DFT results

Q: What does PBEsol ΔSCF on r2SCAN+rVV10 geometries give for a surface Hf atom (bonded to 7 O; 2.6 Å below the adsorbate-free surface's top heavy atom) beside intact adsorbed HfCp(NMe2)3 on amorphous HfO2 with 6.7 OH per nm² (coverage 0.84 per nm²) (remark: its lab check passed, but had no case like this; one small patch, and a learned potential made the glass; its calibration, in a metal, may not carry over; at best metastable, as a reacted form is lower; a bond of the surface opens; less sure for a transition metal in a compound)?
A: The BE(Hf 4f7/2) relative to E_vac of the surface prior to adsorption (single-line experimental calibration) is 20.67 eV.

Task: estimate the PBEsol ΔSCF on r2SCAN+rVV10 geometries result for a Hf atom (bonded to 4 O, and to O of the surface) of intact adsorbed Hf(OMe)4 on OH-terminated amorphous SiO2 (4.1 OH nm⁻²) (surface coverage 0.69 nm⁻²) (remark: its lab check passed, but had no case like this; one small patch, and a learned potential made the glass; the surface is metastable, as it has a lower form; its calibration, in a metal, may not carry over; less sure for a transition metal in a compound).
Answer: BE(Hf 4f7/2) relative to E_vac of the surface prior to adsorption (single-line experimental calibration) 21.61 eV